[r²SCAN+D4] VS3 (P21/m): incompressibility = 40 GPa
[PBEsol] ordered TiGe0.25Si0.75 (P21/m): incompressibility = 152 GPa